DFT results

According to r²SCAN, In1 Mg3 Ni4 [P4/mmm] has an interband ε2 (0.5 eV) of 50, an interband ε2 (0.75 eV) of 24, an interband ε2 (1 eV) of 18, an interband ε2 (1.25 eV) of 16, an interband ε2 (1.5 eV) of 15 and an interband ε2 (2 eV) of 10.
At the r²SCAN level, Sc1 Ti1 Zr1 [P-6m2] shows an interband ε2 (0.5 eV) of 30, an interband ε2 (0.75 eV) of 48, an interband ε2 (1 eV) of 37, an interband ε2 (1.25 eV) of 24, an interband ε2 (1.5 eV) of 23 and an interband ε2 (2 eV) of 27.
According to r²SCAN, P1 S1 U2 [R-3m] has an interband ε2 (3 eV) of 7.9 and an interband ε2 (5 eV) of 7.7.
At the r²SCAN level, Au2 Er1 [I4/mmm] shows an interband ε2 (3 eV) of 11 and an interband ε2 (5 eV) of 8.5.
At the r2SCAN+rVV10 level, Y4SnBi3 [Pm-3m] shows an interband ε2 (0.5 eV) of 25, an interband ε2 (0.75 eV) of 25, an interband ε2 (1 eV) of 13, an interband ε2 (1.25 eV) of 11, an interband ε2 (1.5 eV) of 11 and an interband ε2 (2 eV) of 9.2.
At the r²SCAN level, TaVS [P21/c] shows an interband ε2 (3 eV) of 20 and an interband ε2 (5 eV) of 9.4.
At the r²SCAN level, Ag4 Ga1 Zn7 [P-3m1] shows an interband ε2 (0.5 eV) of 167, an interband ε2 (0.75 eV) of 95, an interband ε2 (1 eV) of 44, an interband ε2 (1.25 eV) of 26, an interband ε2 (1.5 eV) of 19 and an interband ε2 (2 eV) of 16.
At the r²SCAN level, C2 Hf1 Sn2 Zr3 [P3m1] shows an interband ε2 (3 eV) of 15 and an interband ε2 (5 eV) of 11.
At the r²SCAN level, Cu1 Ga4 Ir1 Sc2 [Amm2] shows an interband ε2 (0.5 eV) of 39, an interband ε2 (0.75 eV) of 30, an interband ε2 (1 eV) of 24, an interband ε2 (1.25 eV) of 27, an interband ε2 (1.5 eV) of 27 and an interband ε2 (2 eV) of 22.
According to r²SCAN, Ca1 Cu1 Mg1 [P2_1/c] has an interband ε2 (0.5 eV) of 104, an interband ε2 (0.75 eV) of 63, an interband ε2 (1 eV) of 35, an interband ε2 (1.25 eV) of 22, an interband ε2 (1.5 eV) of 16 and an interband ε2 (2 eV) of 7.9.
At the r²SCAN level, Ag3 Al2 Ca1 [P6/mmm] shows an interband ε2 (3 eV) of 7.3 and an interband ε2 (5 eV) of 5.5.
At the r²SCAN level, Ga3 Pt1 Sc4 [Pmm2] shows an interband ε2 (0.5 eV) of 72, an interband ε2 (0.75 eV) of 46, an interband ε2 (1 eV) of 34, an interband ε2 (1.25 eV) of 30, an interband ε2 (1.5 eV) of 23 and an interband ε2 (2 eV) of 14.
According to r²SCAN, Al1 Nb14 Sn1 [P4/mmm] has an interband ε2 (0.5 eV) of 81, an interband ε2 (0.75 eV) of 52, an interband ε2 (1 eV) of 54, an interband ε2 (1.25 eV) of 50, an interband ε2 (1.5 eV) of 37 and an interband ε2 (2 eV) of 24.
According to r²SCAN, Al4 Pd5 Zr1 [P4/mmm] has an interband ε2 (0.5 eV) of 65, an interband ε2 (0.75 eV) of 34, an interband ε2 (1 eV) of 19, an interband ε2 (1.25 eV) of 12, an interband ε2 (1.5 eV) of 7.9 and an interband ε2 (2 eV) of 7.7.
According to r²SCAN, Co2 La1 N1 P1 [Cmcm] has an interband ε2 (0.5 eV) of 50, an interband ε2 (0.75 eV) of 33, an interband ε2 (1 eV) of 26, an interband ε2 (1.25 eV) of 24, an interband ε2 (1.5 eV) of 20 and an interband ε2 (2 eV) of 12.
According to r²SCAN, Ge3 Ni12 W1 [P4/mmm] has an interband ε2 (0.5 eV) of 45, an interband ε2 (0.75 eV) of 48, an interband ε2 (1 eV) of 51, an interband ε2 (1.25 eV) of 59, an interband ε2 (1.5 eV) of 52 and an interband ε2 (2 eV) of 28.
According to r²SCAN, Ca2RhPt3Sb4 [P-4m2] has an interband ε2 (0.5 eV) of 61, an interband ε2 (0.75 eV) of 38, an interband ε2 (1 eV) of 31, an interband ε2 (1.25 eV) of 22, an interband ε2 (1.5 eV) of 19 and an interband ε2 (2 eV) of 9.6.
At the r²SCAN level, Au2 Zn1 [Immm] shows an interband ε2 (0.5 eV) of 18, an interband ε2 (0.75 eV) of 19, an interband ε2 (1 eV) of 31, an interband ε2 (1.25 eV) of 21, an interband ε2 (1.5 eV) of 12 and an interband ε2 (2 eV) of 7.4.
At the r²SCAN level, ScFeCoP2 [I-4m2] shows an interband ε2 (3 eV) of 10 and an interband ε2 (5 eV) of 10.
At the r²SCAN level, Au6 Ca1 Zn6 [P6/mmm] shows an interband ε2 (3 eV) of 7.5 and an interband ε2 (5 eV) of 4.8.
At the r²SCAN level, P1 S2 Sc4 [Cmcm] shows an interband ε2 (0.5 eV) of 69, an interband ε2 (0.75 eV) of 40, an interband ε2 (1 eV) of 29, an interband ε2 (1.25 eV) of 20, an interband ε2 (1.5 eV) of 14 and an interband ε2 (2 eV) of 11.
At the r²SCAN level, YMg7 [I4/mmm] shows an interband ε2 (3 eV) of 7.1 and an interband ε2 (5 eV) of 1.4.
According to r2SCAN+U, Sr3ScV2O9 [P-3m1] has an interband ε2 (3 eV) of 4.9 and an interband ε2 (5 eV) of 3.6.
At the r²SCAN level, Ba1 Ca1 Pd1 [P2_1/m] shows an interband ε2 (3 eV) of 6.5 and an interband ε2 (5 eV) of 2.8.